Simulation summary

Within LDA, intermetallic Y2FeAl5Ga (I4mm) (remark: doubtful: it includes the strain energy of another functional's geometry) is found to have an energy of mixing from Y2FeGa6 and Y2FeAl6 in the Fm-3m structure of 2.536 meV/atom.